Relaxed structures from a DFT study of an In vacancy near the interface of HfO2 on In-terminated InAs(001)

They can include metastable forms and reference structures, such as a clean host or a free molecule. Learned potentials proposed many of the starting structures, and made any amorphous part.

A periodic cell (As40H2Hf42In47O95, charge -2, net moment 1 μB), relaxed in HSE06:
226
Lattice="12.2171 0 0 0 12.2171 0 -0.5656 0.4822 28.2393" pbc="T T T"
In 5.949 9.338 0.13
In 11.882 2.85 0.239
O 0.615 0.812 0.311
In 5.833 3.405 0.347
In 2.837 5.942 0.398
In 8.844 6.842 0.423
In 9.085 11.935 0.571
As 4.357 1.526 1.489
As 4.448 7.686 1.661
As 10.219 1.668 1.833
As 1.152 4.505 1.792
As 7.482 4.924 1.756
As 0.604 9.759 1.83
As 10.757 8 1.859
As 7.265 10.734 1.931
In 0.125 0.138 2.341
In 2.969 3.046 3.13
In 5.784 0.27 3.245
In 2.796 9.078 3.235
In 11.979 6.157 3.317
In 8.796 3.244 3.366
In 5.921 6.3 3.358
In 9.034 9.318 3.425
As 1.3 1.481 4.517
As 4.32 10.754 4.702
As 10.648 10.983 4.664
As 4.336 4.69 4.766
As 7.367 1.621 4.884
As 10.432 4.667 4.857
As 1.317 7.629 4.894
As 7.461 7.773 4.887
In 12.045 3.018 6.164
In 11.943 9.302 6.231
In 2.758 12.261 6.195
In 5.827 3.177 6.339
In 5.867 9.31 6.318
In 9.005 12.255 6.274
In 2.84 6.136 6.396
In 8.936 6.204 6.4
As 4.257 1.61 7.805
As 10.508 1.602 7.817
As 1.32 10.74 7.825
As 1.246 4.61 7.853
As 7.361 4.698 7.892
As 4.371 7.738 7.865
As 10.495 7.75 7.863
As 7.443 10.785 7.878
In 8.993 3.182 9.296
In 5.84 12.332 9.306
In 12.009 12.257 9.334
In 2.799 3.151 9.398
In 5.869 6.25 9.438
In 12.001 6.23 9.406
In 8.964 9.219 9.428
In 2.854 9.256 9.398
As 7.428 1.66 10.759
As 1.251 1.604 10.893
As 10.401 4.75 10.928
As 10.603 10.673 10.942
As 4.409 10.769 10.922
As 4.275 4.766 10.958
As 7.398 7.739 11.019
As 1.31 7.78 10.992
In 8.903 12.219 12.177
In 5.97 3.252 12.278
In 11.909 3.15 12.362
In 2.824 12.304 12.359
In 8.91 6.235 12.586
In 2.78 6.302 12.599
In 5.951 9.334 12.581
In -0.037 9.322 12.71
As 4.486 1.635 13.668
As 10.214 1.639 13.729
As 1.227 4.568 13.991
As 7.722 10.754 13.952
As 7.323 4.64 14.106
As 10.578 7.627 14.153
As 4.274 7.934 14.158
As 1.501 11.018 14.227
In 6.01 12.331 15.13
In 3.087 3.165 15.212
In 11.83 0.421 15.332
In 8.547 2.706 15.506
In 11.527 5.526 15.516
In 5.57 6.063 15.455
In 9.51 9.375 15.796
In 3.233 9.704 15.983
O 10.087 4.13 16.127
O 3.913 4.888 16.075
O 11.104 10.805 16.09
O 5.136 10.817 16.25
O 6.682 1.679 16.451
O 2.71 1.765 16.622
O -0.149 2.002 16.801
H 8.195 9.361 16.898
O 9.423 1.718 17.211
O 1.569 9.296 17.358
O 5.633 6.346 17.604
O 8.484 6.568 17.648
O 10.896 8.389 17.579
O 11.796 5.391 17.698
Hf -0.246 10.156 17.818
Hf 10.712 3.248 17.85
O 4.12 9.076 17.857
Hf 1.456 1.749 18.052
Hf 3.872 5.323 18.087
Hf 5.67 10.373 18.214
Hf 5.858 1.823 18.298
O 0.791 11.991 18.314
O 4.731 3.39 18.354
Hf 10.29 6.75 18.541
O 4.919 12.301 18.528
O 2.303 3.95 18.59
O 10.112 10.902 18.642
O 7.538 11.425 18.568
O 2.311 6.57 18.682
Hf 9.091 0.517 18.837
Hf 7.101 6.828 18.94
O 6.937 8.903 18.959
O 0.109 3.126 19.217
O 9.748 4.631 19.157
Hf 2.55 8.725 19.153
O 7.568 2.056 19.282
Hf 0.781 5.212 19.475
O 2.612 1.353 19.693
O 10.019 2.173 19.653
O 0.485 9.67 19.751
Hf 8.632 9.992 19.769
O 2.898 10.647 19.809
O 9.006 7.789 19.874
O 7.209 5.1 20.047
O 11.79 6.887 19.989
O 4.373 5.197 20.06
Hf 3.529 3.252 20.241
Hf 8.479 3.543 20.341
O 4.325 7.995 20.276
O 5.35 10.467 20.279
O 5.076 1.893 20.442
Hf 1.216 11.589 20.435
Hf 4.252 12.146 20.503
O 11.685 0.377 20.562
O 9.019 11.86 20.762
O 2.181 4.954 21.026
Hf 11.509 2.391 21.148
O 1.857 7.879 21.066
O 10.226 9.533 21.291
O -0.278 4.553 21.401
Hf 3.467 6.597 21.467
O 6.801 7.307 21.509
Hf -0.032 8.489 21.459
Hf 5.619 8.972 21.61
O 7.664 9.746 21.72
O 2.651 12.261 21.846
O 1.199 2.542 21.877
O 6.94 3.291 22.016
O 9.739 3.271 21.982
O 8.771 5.789 22.029
Hf 8.815 7.902 21.976
O 5.785 12.328 21.986
Hf 10.568 11.535 22.127
O 0.379 10.668 22.155
O 3.728 2.903 22.271
Hf 6.793 5.289 22.259
O 10.722 7.318 22.535
Hf 5.499 1.941 22.64
O 4.873 5.534 22.577
O 11.227 1.168 22.778
Hf 1.376 4.455 22.832
Hf 10.5 5.133 22.809
O 4.289 8.029 22.898
Hf 2.298 1.494 23.282
O 2.564 6.086 23.418
O 5.636 10.102 23.383
Hf 7.199 11.445 23.358
O 0.488 8.491 23.506
O 9.097 12.275 23.468
O 0.108 5.687 23.783
O 8.692 8.123 23.974
O 10.866 10.378 24.05
O 6.679 1.07 24.141
O 11.223 3.532 24.114
O 4.061 1.12 24.15
Hf 9.969 1.929 24.184
O 1.934 3.28 24.322
O 6.797 5.402 24.31
Hf 0.807 10.579 24.403
Hf 4.693 6.203 24.484
O 2.891 10.65 24.48
O 9.726 5.504 24.636
Hf 10.662 8.329 24.582
O 1.195 12.633 24.563
Hf 4.326 9.282 24.747
Hf 1.375 7.167 24.913
O 8.395 2.946 24.97
O 7.744 10.577 25.107
O 5.877 7.884 25.166
O 4.173 4.585 25.395
O 3.333 7.595 25.385
O 10.753 1.074 25.735
Hf 11.537 4.888 25.705
O 11.611 7.025 25.744
Hf 7.664 8.598 25.783
O 1.036 9.081 25.775
Hf 8.215 4.84 25.855
Hf 6.9 1.782 26.046
Hf 3.637 12.304 25.978
O 1.354 5.498 26.125
O 9.706 9.157 26.132
Hf 9.807 11.291 26.074
O -0.259 11.217 26.225
Hf 2.54 3.83 26.272
O 2.54 1.814 26.501
O 4.65 10.393 26.46
O 8.243 0.58 26.725
Hf 0.577 0.983 26.653
O 5.252 0.951 26.725
O 0.31 3.226 26.669
O 8.131 6.697 26.653
O 6.777 3.629 26.961
O 10.04 4.456 27.003
O 2.07 11.688 27.147
In 0.854 10.014 27.63
O 7.11 8.869 27.725
H 1.453 7.809 27.832
O 3.379 4.728 27.952
O 9.881 11.164 27.978

A periodic cell (As40H2Hf42In47O95, charge -3), relaxed in HSE06:
226
Lattice="12.2171 0 0 0 12.2171 0 -0.5656 0.4822 28.2393" pbc="T T T"
In 5.946 9.351 0.143
In 11.895 2.879 0.242
O 0.645 0.862 0.267
In 5.766 3.307 0.375
In 2.859 5.944 0.456
In 8.735 6.729 0.472
In 9.137 11.955 0.618
As 4.278 1.442 1.53
As 10.693 7.944 1.649
As 4.487 7.681 1.694
As 1.154 4.51 1.824
As 7.408 4.799 1.77
As 10.316 1.649 1.891
As 0.713 9.825 1.909
As 7.29 10.732 1.931
In 0.318 0.17 2.304
In 2.96 3.04 3.164
In 11.886 6.213 3.234
In 2.881 9.165 3.228
In 5.799 0.251 3.256
In 9.088 9.217 3.331
In 8.82 3.208 3.374
In 5.934 6.256 3.377
As 1.31 1.493 4.573
As 10.646 10.93 4.623
As 4.333 4.674 4.791
As 10.446 4.667 4.85
As 1.326 7.631 4.815
As 4.382 10.759 4.766
As 7.382 1.597 4.897
As 7.48 7.757 4.875
In 12.045 3.033 6.179
In 11.962 9.272 6.186
In 9.024 12.197 6.247
In 2.777 12.259 6.214
In 5.84 3.16 6.343
In 5.909 9.28 6.339
In 2.803 6.146 6.363
In 8.947 6.192 6.389
As 4.274 1.604 7.828
As 10.503 1.579 7.804
As 1.32 10.721 7.816
As 1.251 4.615 7.868
As 7.371 4.69 7.895
As 4.367 7.717 7.857
As 10.51 7.741 7.856
As 7.466 10.77 7.899
In 9.001 3.164 9.287
In 12.015 12.248 9.318
In 5.856 12.319 9.313
In 2.808 3.152 9.4
In 5.869 6.239 9.43
In 12.004 6.229 9.409
In 2.861 9.248 9.385
In 8.988 9.204 9.43
As 7.438 1.654 10.768
As 1.254 1.598 10.888
As 10.403 4.741 10.927
As 10.619 10.667 10.946
As 4.412 10.759 10.923
As 4.283 4.762 10.967
As 7.404 7.73 11.016
As 1.317 7.779 10.996
In 8.919 12.213 12.175
In 5.978 3.249 12.28
In 11.916 3.146 12.357
In 2.83 12.301 12.354
In 8.916 6.227 12.581
In 2.787 6.301 12.598
In 5.958 9.325 12.575
In -0.026 9.322 12.711
As 4.488 1.635 13.669
As 10.221 1.638 13.73
As 7.725 10.755 13.949
As 1.228 4.57 13.99
As 7.325 4.641 14.11
As 10.58 7.628 14.152
As 4.279 7.935 14.16
As 1.509 11.021 14.23
In 6.015 12.334 15.128
In 3.089 3.171 15.21
In 11.838 0.424 15.331
In 8.551 2.707 15.502
In 11.528 5.532 15.516
In 5.574 6.066 15.457
In 9.504 9.386 15.781
In 3.236 9.708 15.98
O 10.088 4.135 16.125
O 3.913 4.894 16.075
O 11.104 10.808 16.084
O 5.143 10.819 16.248
O 6.684 1.681 16.45
O 2.71 1.771 16.62
O -0.148 2.01 16.798
H 8.206 9.357 16.903
O 9.426 1.723 17.208
O 1.568 9.299 17.354
O 5.633 6.354 17.606
O 8.483 6.574 17.649
O 10.899 8.392 17.578
O 11.795 5.397 17.698
Hf 10.712 3.255 17.849
Hf -0.247 10.158 17.814
O 4.118 9.083 17.854
Hf 1.456 1.755 18.05
Hf 3.869 5.332 18.087
Hf 5.67 10.38 18.212
Hf 5.856 1.831 18.297
O 4.731 3.399 18.347
O 0.792 11.996 18.306
Hf 10.291 6.758 18.543
O 4.919 12.307 18.522
O 2.302 3.96 18.59
O 10.112 10.907 18.635
O 7.539 11.431 18.563
O 2.308 6.579 18.682
Hf 9.091 0.522 18.834
Hf 7.101 6.834 18.943
O 6.935 8.909 18.957
O 0.109 3.132 19.212
O 9.747 4.637 19.154
Hf 2.546 8.732 19.152
O 7.569 2.062 19.276
Hf 0.778 5.22 19.478
O 10.019 2.18 19.65
O 2.616 1.363 19.686
O 0.485 9.674 19.746
Hf 8.633 9.997 19.768
O 2.898 10.656 19.801
O 9.005 7.797 19.873
O 7.206 5.103 20.042
O 11.79 6.896 19.988
O 4.37 5.205 20.057
Hf 3.53 3.26 20.24
Hf 8.477 3.549 20.339
O 4.319 8.004 20.272
O 5.348 10.475 20.276
O 5.079 1.901 20.432
Hf 1.214 11.593 20.432
Hf 4.253 12.156 20.5
O 11.69 0.388 20.552
O 9.023 11.866 20.752
O 2.178 4.965 21.027
Hf 11.511 2.402 21.143
O 1.854 7.893 21.068
O 10.224 9.543 21.287
O -0.284 4.563 21.391
Hf 3.463 6.608 21.469
O 6.798 7.313 21.503
Hf -0.032 8.507 21.47
Hf 5.616 8.979 21.606
O 7.663 9.752 21.716
O 2.65 12.269 21.836
O 1.203 2.558 21.864
O 6.943 3.297 22.013
O 9.737 3.279 21.978
O 8.767 5.801 22.021
Hf 8.811 7.913 21.981
O 5.789 12.339 21.978
O 0.376 10.669 22.145
Hf 10.569 11.544 22.125
O 3.739 2.905 22.263
Hf 6.79 5.295 22.262
O 10.72 7.336 22.534
Hf 5.505 1.943 22.642
O 4.869 5.54 22.571
O 11.229 1.176 22.765
Hf 1.366 4.476 22.836
Hf 10.497 5.149 22.804
O 4.29 8.034 22.89
Hf 2.299 1.51 23.271
O 2.555 6.106 23.416
O 5.622 10.116 23.367
Hf 7.198 11.447 23.372
O 9.09 12.289 23.449
O 0.487 8.513 23.524
O 0.095 5.712 23.772
O 8.691 8.13 23.976
O 10.865 10.397 24.044
O 4.063 1.125 24.137
O 6.672 1.066 24.15
O 11.232 3.542 24.094
Hf 9.966 1.944 24.165
O 1.941 3.292 24.303
O 6.79 5.4 24.303
Hf 0.807 10.589 24.427
O 1.183 0.43 24.532
Hf 4.689 6.224 24.477
O 2.885 10.655 24.47
O 9.71 5.492 24.627
Hf 10.653 8.354 24.587
Hf 4.33 9.3 24.75
Hf 1.368 7.193 24.936
O 8.386 2.937 24.96
O 5.88 7.898 25.145
O 7.725 10.581 25.112
O 4.165 4.616 25.397
O 3.333 7.619 25.375
O 10.745 1.093 25.717
Hf 11.527 4.9 25.694
O 11.593 7.038 25.739
Hf 7.661 8.59 25.815
O 1.025 9.104 25.816
Hf 8.202 4.828 25.861
Hf 3.646 12.322 25.97
Hf 6.913 1.774 26.059
O 1.34 5.502 26.09
O 9.696 9.181 26.131
Hf 9.809 11.312 26.095
O -0.261 11.245 26.223
Hf 2.531 3.855 26.268
O 2.549 1.839 26.47
O 4.649 10.411 26.456
Hf 0.581 1.018 26.617
O 0.307 3.248 26.64
O 8.095 6.678 26.647
O 5.251 0.968 26.733
O 8.254 0.58 26.757
O 6.775 3.613 26.964
O 10.032 4.454 26.994
O 2.069 11.726 27.103
O 7.063 8.828 27.726
In 0.85 10.082 27.676
H 1.513 7.719 27.765
O 3.354 4.702 27.964
O 9.919 11.188 27.99

A periodic cell (As40H2Hf42In47O95, net moment 1 μB), relaxed in HSE06:
226
Lattice="12.2171 0 0 0 12.2171 0 -0.5656 0.4822 28.2393" pbc="T T T"
In 5.74 9.603 0.046
H 4.558 5.401 0.089
In 4.171 0.8 0.255
In 5.864 3.784 0.306
In 11.796 3.115 0.39
In 8.729 7.004 0.46
In 9.295 12.032 0.487
In 3.078 6.37 0.767
As 10.742 8.135 1.615
As 1.258 4.724 1.762
As 7.528 5.071 1.827
As 7.399 10.829 1.796
As 10.656 1.467 1.988
As 4.38 8.261 1.954
As 4.929 2.036 2.312
In 11.915 6.398 3.211
In 9.013 3.248 3.294
In 9.081 9.292 3.29
In 2.564 9.773 3.348
In 2.818 3.255 3.368
In 5.885 6.531 3.392
In 0.345 11.933 3.367
In 6.137 0.115 3.578
As 10.529 4.794 4.801
As 4.372 4.87 4.81
As 1.326 7.856 4.76
As 10.55 10.899 4.815
As 1.358 1.685 4.864
As 7.511 7.907 4.904
As 4.413 10.902 4.929
As 7.591 1.78 4.964
In 5.916 3.32 6.34
In 12.06 3.269 6.345
In 2.853 6.379 6.348
In 12.018 9.32 6.347
In 9.115 0.208 6.427
In 2.937 0.262 6.429
In 8.998 6.296 6.362
In 5.958 9.382 6.438
As 1.397 10.843 7.85
As 10.611 1.737 7.929
As 4.426 1.805 7.921
As 1.34 4.831 7.887
As 7.441 4.816 7.887
As 4.409 7.837 7.907
As 10.521 7.803 7.899
As 7.529 10.901 7.927
In 9.02 3.287 9.341
In 5.927 0.201 9.38
In 2.861 3.311 9.427
In 5.909 6.317 9.447
In 2.89 9.344 9.441
In -0.12 12.33 9.392
In -0.175 6.337 9.469
In 9.014 9.3 9.457
As 7.49 1.753 10.805
As 1.331 1.71 10.889
As 10.451 4.826 10.95
As 10.674 10.725 10.947
As 4.458 10.845 10.939
As 4.342 4.854 10.995
As 7.448 7.799 11.009
As 1.36 7.856 11.027
In 9.009 12.309 12.143
In 6.02 3.333 12.309
In 11.958 3.212 12.36
In 2.853 12.368 12.355
In 8.944 6.292 12.587
In 2.819 6.356 12.617
In 5.956 9.334 12.556
In -0.007 9.362 12.736
As 4.518 1.688 13.649
As 10.27 1.699 13.732
As 7.709 10.854 13.856
As 1.25 4.626 14.004
As 7.366 4.699 14.132
As 10.583 7.682 14.164
As 4.318 7.958 14.174
As 1.542 11.054 14.222
In 5.996 12.36 15.103
In 3.072 3.158 15.185
In 11.859 0.405 15.272
In 8.542 2.717 15.461
In 11.51 5.547 15.492
In 5.594 6.079 15.47
In 9.339 9.538 15.55
In 3.246 9.723 15.915
O 11.052 10.797 16.037
O 10.091 4.125 16.132
O 3.925 4.873 16.064
O 5.194 10.813 16.232
O 6.665 1.661 16.462
O 2.709 1.732 16.596
O -0.16 1.961 16.811
H 8.302 9.305 16.917
O 9.397 1.7 17.197
O 1.565 9.247 17.309
O 10.932 8.311 17.641
O 11.78 5.348 17.705
O 5.613 6.305 17.658
O 8.429 6.502 17.67
Hf -0.295 10.066 17.701
Hf 10.703 3.203 17.811
O 4.122 9.051 17.806
Hf 1.454 1.692 18.013
Hf 3.872 5.261 18.05
Hf 5.68 10.347 18.164
Hf 5.833 1.791 18.263
O 4.688 3.339 18.335
O 0.789 11.927 18.305
Hf 10.233 6.685 18.503
O 7.533 11.361 18.524
O 4.903 12.266 18.509
O 2.271 3.885 18.552
O 10.119 10.881 18.628
O 2.29 6.508 18.695
Hf 9.066 0.473 18.776
Hf 7.074 6.782 18.992
O 6.901 8.854 19
Hf 2.57 8.661 19.052
O 0.091 3.083 19.226
O 9.733 4.546 19.163
O 7.538 1.991 19.276
Hf 0.768 5.141 19.416
O 2.588 1.269 19.682
O 10.014 2.078 19.665
O 0.457 9.589 19.67
Hf 8.637 9.931 19.708
O 2.902 10.555 19.769
O 9.013 7.75 19.876
O 4.334 5.098 20.046
O 11.738 6.803 19.999
O 7.233 5.046 20.101
Hf 3.465 3.205 20.221
O 4.316 7.892 20.191
O 5.343 10.444 20.248
Hf 8.462 3.459 20.314
Hf 1.203 11.476 20.332
O 5.025 1.877 20.456
Hf 4.226 12.1 20.456
O 11.725 12.505 20.614
O 8.971 11.818 20.739
O 2.121 4.857 20.989
Hf 11.506 2.363 21.111
O 1.812 7.814 21.123
Hf -0.082 8.373 21.244
O 10.206 9.505 21.243
Hf 3.439 6.474 21.401
O -0.295 4.504 21.471
O 6.872 7.28 21.468
Hf 5.603 8.877 21.477
O 7.652 9.745 21.711
O 1.19 2.478 21.849
O 2.613 12.123 21.815
O 5.766 12.336 21.931
O 9.696 3.237 22.013
O 6.963 3.256 22.036
Hf 8.864 7.939 22.023
O 8.873 5.84 22.086
Hf 10.528 11.505 22.052
O 0.383 10.411 22.159
O 3.673 2.875 22.306
Hf 6.902 5.28 22.283
O 4.993 5.545 22.474
Hf 5.482 1.957 22.6
O 11.104 1.164 22.713
O 10.846 7.406 22.681
O 4.238 7.977 22.776
Hf 1.408 4.407 22.873
Hf 10.552 5.089 22.86
Hf 2.288 1.379 23.177
O 5.532 10.075 23.216
Hf 7.103 11.381 23.151
O 2.732 5.808 23.313
O 8.981 12.227 23.433
O 0.11 5.567 23.913
Hf 9.737 1.952 23.965
O 8.586 8.045 23.983
O 10.791 10.598 23.988
O 4.034 0.99 24.095
O 6.659 1.087 24.116
O 11.024 3.49 24.207
Hf 0.668 10.522 24.248
O 6.804 5.341 24.338
O 1.774 3.058 24.358
Hf 4.604 6.096 24.386
O 0.999 12.57 24.352
Hf 4.261 9.152 24.542
O 0.329 8.553 24.631
O 9.813 5.717 24.722
O 2.697 10.482 24.712
Hf 10.537 7.809 24.841
O 8.339 3.032 24.962
O 5.787 7.791 25.034
O 7.698 10.551 24.96
O 3.275 7.506 25.252
O 4.137 4.515 25.421
O 10.595 0.931 25.469
Hf 9.569 11.214 25.566
Hf 11.553 4.761 25.777
Hf 7.466 8.597 25.755
Hf 8.168 4.902 25.902
Hf 1.359 7.235 25.879
Hf 3.839 12.058 25.872
Hf 6.909 1.845 26.005
O 9.639 9.172 26.019
O 4.997 10.351 26.029
Hf 0.314 1.063 26.221
Hf 2.572 3.605 26.176
O 11.536 6.779 26.24
O 0.017 11.048 26.191
O 1.402 5.231 26.291
O 2.382 1.356 26.476
O 8.093 6.787 26.639
O 8.178 0.539 26.679
O 5.186 1.129 26.686
O 0.147 3.024 26.791
O 6.815 3.699 26.979
O 9.982 4.42 27.044
O 1.633 8.01 27.551
O 10.125 11.274 27.645
O 6.919 8.934 27.67
O 3.568 3.346 27.834
O 3.555 11.542 27.852
As -0.357 10.935 27.979
O 0.122 12.633 28.116
